DFT results

Formula	Symmetry	Method	Remark	Result	experimental value
shandite Rh₃Sn₂S₂	-	r2SCAN meta-GGA	-	maximum local magnetic moment 0.15 μ_B; net magnetization 0.05 T; magnitude of the spin polarization at the Fermi level 5 %; magnetic energy difference ΔE = E_other − E_FM (lowest-energy other order) 3 meV per magnetic atom	-
Li₃MnNbO₅ (lithium manganese niobium oxide)	P1̄, triclinic	r²SCAN+U	-	maximum local magnetic moment 4.16 μ_B; net magnetization 0.00 T; magnetic energy difference ΔE = E_other − E_FM (lowest-energy other order) -18 meV per magnetic atom	-
Mn2FeCl6	C2/m	r²SCAN+U+rVV10	-	maximum local magnetic moment 4.49 μ_B; net magnetization 0.00 T; magnetic energy difference ΔE = E_other − E_FM (lowest-energy other order) -1 meV per magnetic atom	-
Ta-V-Co compound TaVCo₂	Fm3̄m, cubic	r2SCAN meta-GGA	-	maximum local magnetic moment 1.53 μ_B; net magnetization 0.86 T; magnitude of the spin polarization at the Fermi level 68 %; magnetic energy difference ΔE = E_other − E_FM (lowest-energy other order) 25 meV per magnetic atom	-
Fe3P	I-4	r2SCAN meta-GGA	-	maximum local magnetic moment 2.66 μ_B; net magnetization 1.79 T; magnitude of the spin polarization at the Fermi level 37 %; magnetic energy difference ΔE = E_other − E_FM (lowest-energy other order) 49 meV per magnetic atom	ordered moment = 2.12 μB (Fe3P type, for Fe, Fe(I) site, neutron diffraction), saturation magnetisation = 1.19 T (tetragonal, 293 K)
Rb₂TcOF₄	Cmc2₁, orthorhombic	r2SCAN meta-GGA	-	maximum local magnetic moment 1.36 μ_B; net magnetization 0.00 T; magnetic energy difference ΔE = E_other − E_FM (lowest-energy other order) -16 meV per magnetic atom	-
U2SiB	Pmn21	r2SCAN meta-GGA	-	maximum local magnetic moment 1.19 μ_B; net magnetization 0.00 T; magnitude of the spin polarization at the Fermi level 0.0 %; magnetic energy difference ΔE = E_other − E_FM (lowest-energy other order) -11 meV per magnetic atom	-
Zr-Mn-Pd compound ZrMnPd₂	Fm3̄m, cubic	r2SCAN meta-GGA	-	maximum local magnetic moment 4.28 μ_B; net magnetization 0.80 T; magnitude of the spin polarization at the Fermi level 5 %; magnetic energy difference ΔE = E_other − E_FM (lowest-energy other order) 6 meV per magnetic atom	-
La₂MnPdO₆ (lanthanum manganese palladium oxide)	P2₁/c, monoclinic	r²SCAN+U	-	maximum local magnetic moment 3.02 μ_B; net magnetization 0.46 T; magnetic energy difference ΔE = E_other − E_FM (lowest-energy other order) 10 meV per magnetic atom	-
Ti-V-Mo compound TiVMo	Pnma, orthorhombic	r2SCAN meta-GGA	-	maximum local magnetic moment 1.05 μ_B; net magnetization 0.00 T; magnitude of the spin polarization at the Fermi level 0.0 %; magnetic energy difference ΔE = E_other − E_FM (lowest-energy other order) -12 meV per magnetic atom	-
Fe₃AlO₄(OH)₄	Pm, monoclinic	r²SCAN+U	-	maximum local magnetic moment 3.99 μ_B; net magnetization 0.00 T; magnetic energy difference ΔE = E_other − E_FM (lowest-energy other order) -114 meV per magnetic atom	-
Hf-Co-Cu-Ga compound Hf₂CoCuGa₂	P3m1, trigonal	r2SCAN meta-GGA	-	maximum local magnetic moment 1.20 μ_B; net magnetization 0.00 T; magnitude of the spin polarization at the Fermi level 0.0 %; magnetic energy difference ΔE = E_other − E_FM (lowest-energy other order) -49 meV per magnetic atom	-
Ba2CoUO6	Fm-3m	r²SCAN+U	-	maximum local magnetic moment 2.61 μ_B; net magnetization 0.00 T; magnetic energy difference ΔE = E_other − E_FM (lowest-energy other order) -1 meV per magnetic atom	-
Cs₂NaEuBr₆ (cesium sodium europium bromide)	Fm3̄m, cubic	r²SCAN+rVV10	the magnetic order is undecided	maximum local magnetic moment 6.23 μ_B; net magnetization 0.00 T; magnetic energy difference ΔE = E_other − E_FM (lowest-energy other order) -1 meV per magnetic atom	-
Mn2NiBe3	P63/mmc	GGA-PBE	-	maximum local magnetic moment 2.66 μ_B; net magnetization 0.00 T; magnitude of the spin polarization at the Fermi level 0.0 %; magnetic energy difference ΔE = E_other − E_FM (lowest-energy other order) -205 meV per magnetic atom	-
KMn₆O₁₂ (potassium manganese oxide)	P1̄, triclinic	r²SCAN+U	the magnetic order is undecided	maximum local magnetic moment 3.33 μ_B; net magnetization 0.53 T; magnetic energy difference ΔE = E_other − E_FM (lowest-energy other order) 0.0 meV per magnetic atom	-
RbNb₂O₄ (rubidium niobium oxide)	Pmm2, orthorhombic	r2SCAN meta-GGA	-	maximum local magnetic moment 0.09 μ_B; net magnetization 0.03 T; magnitude of the spin polarization at the Fermi level 37 %; magnetic energy difference ΔE = E_other − E_FM (lowest-energy other order) 12 meV per magnetic atom	-
KMn(SeO₄)₂	P1̄, triclinic	r2SCAN meta-GGA	-	maximum local magnetic moment 3.27 μ_B; net magnetization 0.00 T; magnetic energy difference ΔE = E_other − E_FM (lowest-energy other order) -2 meV per magnetic atom	-
LaMn2Ni3	P6/mmm	r2SCAN meta-GGA	-	maximum local magnetic moment 3.56 μ_B; net magnetization 1.05 T; magnitude of the spin polarization at the Fermi level 31 %; magnetic energy difference ΔE = E_other − E_FM (lowest-energy other order) 32 meV per magnetic atom	-
Eu₂PI₂	P3̄m1, trigonal	GGA-PBE	-	maximum local magnetic moment 6.54 μ_B; net magnetization 0.80 T; magnitude of the spin polarization at the Fermi level 100 %; magnetic energy difference ΔE = E_other − E_FM (lowest-energy other order) 0.0 meV per magnetic atom	-
LiNiO2	Pmmn	r²SCAN+U	-	maximum local magnetic moment 0.91 μ_B; net magnetization 0.00 T; magnetic energy difference ΔE = E_other − E_FM (lowest-energy other order) -82 meV per magnetic atom	-
KCrO₂ (potassium chromium oxide)	I4̄2d, tetragonal	r2SCAN meta-GGA	-	maximum local magnetic moment 2.33 μ_B; net magnetization 0.58 T; magnitude of the spin polarization at the Fermi level 100 %; magnetic energy difference ΔE = E_other − E_FM (lowest-energy other order) 39.5 meV per magnetic atom	-
Ta-Mn-Fe compound TaMnFe	Cmcm, orthorhombic	r2SCAN meta-GGA	-	maximum local magnetic moment 2.42 μ_B; net magnetization 0.00 T; magnitude of the spin polarization at the Fermi level 0.0 %; magnetic energy difference ΔE = E_other − E_FM (lowest-energy other order) -21 meV per magnetic atom	-
Mg-Mn-Co-Ni compound MgMn₃CoNi₃	R3̄m, rhombohedral	r2SCAN meta-GGA	-	maximum local magnetic moment 3.55 μ_B; net magnetization 1.65 T; magnitude of the spin polarization at the Fermi level 99 %; magnetic energy difference ΔE = E_other − E_FM (lowest-energy other order) 113 meV per magnetic atom	-
FeV₂SbO₈	Imm2, orthorhombic	r²SCAN+U	-	maximum local magnetic moment 3.98 μ_B; net magnetization 0.00 T; magnetic energy difference ΔE = E_other − E_FM (lowest-energy other order) -23 meV per magnetic atom	-
U₂ONS₂	P4̄m2, tetragonal	r²SCAN+rVV10	-	maximum local magnetic moment 1.42 μ_B; net magnetization 0.36 T; magnitude of the spin polarization at the Fermi level 100 %	-
W2NCl8	P-1	r²SCAN+rVV10	the magnetic order is undecided	maximum local magnetic moment 0.20 μ_B; net magnetization 0.04 T; magnetic energy difference ΔE = E_other − E_FM (lowest-energy other order) 1 meV per magnetic atom	-
Rb₂VO₃ (rubidium vanadium oxide)	C2/m, monoclinic	r²SCAN+U	-	maximum local magnetic moment 0.57 μ_B; net magnetization 0.00 T; magnetic energy difference ΔE = E_other − E_FM (lowest-energy other order) -74 meV per magnetic atom	-
Cr₃ReB₂ (chromium rhenium boride)	Pma2, orthorhombic	r2SCAN meta-GGA	-	maximum local magnetic moment 1.26 μ_B; net magnetization 0.18 T; magnitude of the spin polarization at the Fermi level 2 %	-
Sc₈HfP (scandium hafnium phosphide)	P6₃/mmc, hexagonal	r2SCAN meta-GGA	-	maximum local magnetic moment 0.45 μ_B; net magnetization 0.00 T; magnitude of the spin polarization at the Fermi level 0.0 %; magnetic energy difference ΔE = E_other − E_FM (lowest-energy other order) -2 meV per magnetic atom	-
Na₃Cr₄O₈ (sodium chromium oxide)	R3m, rhombohedral	r2SCAN meta-GGA	the magnetic order is undecided	maximum local magnetic moment 2.36 μ_B; net magnetization 0.36 T; magnetic energy difference ΔE = E_other − E_FM (lowest-energy other order) -5 meV per magnetic atom	-
TlEuCu₂O₄ (thallium europium copper oxide)	P2/m, monoclinic	r2SCAN meta-GGA	-	maximum local magnetic moment 6.07 μ_B; net magnetization 0.55 T; magnitude of the spin polarization at the Fermi level 100 %; magnetic energy difference ΔE = E_other − E_FM (lowest-energy other order) 3 meV per magnetic atom	-